First-principles data

formula, space group, case, method, conduction band minimum below the vacuum level [eV]
Ti3Pt2NiSi3 (010), "Imm2, #44", d_slab = 12.2 Å, HISS, 3.98
SnGe3Se3Te (010), "Cm, #8", d_slab = 10.1 Å, DFT (r2SCAN), 4.03